ReMoSSe3 (P3m1)
functional: HSE06+D3(BJ)
volume: 17.9 Å³/atom

calcium dioxide (CaO2) (Immm)
functional: r2SCAN
lowest optical phonon at the zone centre (negative if imaginary): 231.0 cm⁻¹
mean electronic relative permittivity: 3.058
long-wavelength refractive index (mean over directions): 1.749
observed: CaO2 (tetragonal, I4/mmm): refractive index = 1.895 (at 589 nm)